Simulation summary

Crystal	Space group	Theory	Magnetic moment per atom [μB/atom]
Ba2Ru7O18 (barium ruthenium oxide)	#2	r2SCAN	0.0
InSn2Sb (indium tin antimonide)	#122	r2SCAN+rVV10	0.0
Cs3TaS4 (cesium tantalum sulfide)	#62	r2SCAN+rVV10	0.0
MoReO6 (molybdenum rhenium oxide)	#123	r2SCAN	0.0
SrCaO2 (strontium calcium oxide)	#123	r2SCAN	0.0
YTi2O4 (yttrium titanium oxide)	#63	r2SCAN	0.0
CF	#186	r2SCAN+rVV10	0.0
Zr3As2N2	P-3m1	PBEsol	0.0
InAlN2	Pmc21	r2SCAN	0.0
PtGaSe3 (platinum gallium selenide)	#164	rev-vdW-DF2	0.0
Ba6Bi4O (barium bismuth oxide)	#128	r2SCAN+rVV10	0.0
Ba2HfSiO6	#225	r2SCAN	0.0
NaCo2Si4 (sodium cobalt silicide)	#166	r2SCAN	0.0
Zr9C6As4	#164	r2SCAN	0.0
Sc-Ni compound Sc3Ni	#62	r2SCAN	0.0
Sr-Ga-Al compound Sr2GaAl	#38	r2SCAN+rVV10	0.0
stetindite (CeSiO4)	-	r2SCAN	0.0
Lu4Ta12O35S	P1	r2SCANh	0.0
LaPt	Pnma	r2SCAN	0.0
VBO4	C2/c	r2SCAN	0.0
Mn2Sc2SiO12	#2	r2SCAN+rVV10	0.0
BaAgSb (barium silver antimonide)	#194	HSEsol	0.0
InGaP2 (indium gallium phosphide)	#26	HSE06	0.0
Na-Pt-Ga compound NaPtGa2	#166	r2SCAN+rVV10	0.0